crystal	system	theory	remark	result
hexagonal CdSe	substitutional nitrogen on the selenium site (N_Se)	DD-RSH-CAM	a lower state may be missing; this method missed its lab check on levels	zero phonon line (electron capture at charge 0) 1.24 eV; relaxation energy (electron capture at charge 0) 1.90 eV; mean phonon energy (electron capture at charge 0) 10 meV; lower bound on the Huang Rhys factor (electron capture at charge 0) 193.9; classical barrier to nonradiative capture (electron capture at charge 0) 0.06 eV
an isolated pair of neutral O and Co atoms	lowest electronic state found, head-on collision, by centre-of-mass energy	scalar-relativistic ωB97M-V	not checked against measurements	distance of closest approach (at 1 eV) 1.253 Å; distance of closest approach (at 3 eV) 1.204 Å; distance of closest approach (at 10 eV) 1.094 Å; distance of closest approach (at 30 eV) 0.936 Å; distance of closest approach (at 100 eV) 0.725 Å; distance of closest approach (at 300 eV) 0.549 Å
otherwise clean pseudomorphic Si0.5Ge0.5(001)-2×1 on Si (−2.0% in-plane strain)	reaction SiH2CH3* → SiH2* + CH3* (decomposition of an adsorbed fragment; the group's CH3 moves to a surface Si atom that is three or more bonds from its site, and its Si atom bonds to a surface Ge atom that is two bonds from its site) at the two atoms of one dimer (Si-SiH2CH3 and Si-H), 2.36 nm² cell	r2SCAN+rVV10	one random arrangement of the alloy	zero-point correction to the activation barrier (from the start of the path) -0.05 eV
amorphous Al2O3 surface with an OH density of 7.2 nm⁻²	reaction O-H* + HfCl4 → O-HfCl3* + HCl at a full inhibitor layer of ethanol (bound by EtOH + OH* → C2H5O* + H2O; 5.4 per nm²), less one molecule per cell,, 1.11 nm² cell, gas at 10 Pa	transition-state theory on HSE06-D3(BJ)//r2SCAN+rVV10	not checked against measurements; one patch of a glass that a learned potential made; the slab has a lower form; with estimated vibrations	Arrhenius activation energy of the reaction from the adsorbed state (250 °C) 0.91 eV; log10 of the rate constant of the reaction from the adsorbed state in s⁻¹ (250 °C) 4.3; log10 of the reverse rate constant in s⁻¹ (250 °C) 12.3; log10 of the reaction probability per collision (250 °C) 0.0
Cl at the Σ7 (321) symmetric tilt boundary with a [-111] tilt axis in fcc copper	substituting for Cu, 4.18 solute atoms per nm²	PBEsol + Landauer transport	the same calculation in r2SCAN missed its lab check on pure metals' clean boundaries; the solute changed the boundary's structure; may not be converged	specific resistance added to the clean boundary's 0.85 fΩ m²; specific resistance 1.01 fΩ m²; mean electron reflection probability 53.5 %; Landauer conductance per area 0.5324 ×10¹⁵ S/m²
complex formation equilibrium CH4N2S + [Co(H2O)6]²⁺ ⇌ [Co(CH4N2S)(H2O)5]²⁺ + H2O in aqueous medium	ligand, in any protonation state: thiourea	LC-ωPBE-D3(BJ)/SMD//B3LYP-D4 with no outer waters	the same calculation in ωB97M-V/SMD missed its lab check; the method's mean absolute error on like measurements is 8.8 log units	log10 of the binding constant at 25 °C 1.6
gaseous SiCl3N(C(CH3)(NCH3))(CH3)	10 Pa in 100 Pa of N2	unimolecular rate theory on ωB97M(2)//PBE0-D3(BJ)	the same calculation in ωB97M-V missed its lab check on main-group rates; faster routes may be missing	log10 of the total one-step unimolecular decomposition rate in s⁻¹ (100 °C) -23.9; log10 of the total one-step unimolecular decomposition rate in s⁻¹ (200 °C) -16.2; log10 of the total one-step unimolecular decomposition rate in s⁻¹ (300 °C) -11.1; log10 of the total one-step unimolecular decomposition rate in s⁻¹ (400 °C) -7.5; temperature at which the total one-step unimolecular decomposition rate reaches 0.01 s⁻¹ 600 °C
NH2- and NH-covered beta-phase Si3N4(0001) (6.0 and 6.0 per nm², respectively)	N atom (in Cl3H3MoN2; bonded to H, N and Mo) of the adsorbed product of the step N-MoCl4* + N2H4 → N-MoCl3(NHNH2)* + HCl (earlier: MoCl5 binds at N-H and loses Cl as HCl), coverage 0.67 per nm²	r2SCAN ΔSCF on r2SCAN+rVV10 geometries	its lab check passed, but had no case like this; the product may have lower forms	core-level N 1s binding energy (from the vacuum level of the adsorbate-free surface, calibrated to one measured line) 402.20 eV; core-level N 1s binding-energy shift (relative to the substrate's own line) 1.78 eV; initial-state part of the N 1s shift (relative to the substrate's own line) 1.76 eV; final-state (screening) part of the N 1s shift (relative to the substrate's own line) 0.02 eV